{"compound": "ScWN₃", "space_group": "P2₁/m, #11", "method": "optB88-vdW", "calculated smallest valence-to-conduction band gap at the same k-point [eV]": 1.651}
{"compound": "KSrRhH₆", "space_group": "F4̄3m, #216", "system": "(110) face, 8.1 Å film", "method": "HISS", "calculated smallest valence-to-conduction band gap at the same k-point [eV]": 4.790}